First-principles data

Au2GeMg2Si3Sr2 (C2) by AM05 (remark: doubtful: it includes the strain energy of another functional's geometry) → enthalpy of mixing ΔH_mix from the I-4m2 end members SrMgAuSi2 and SrMgAuGe2 -0.488 meV per atom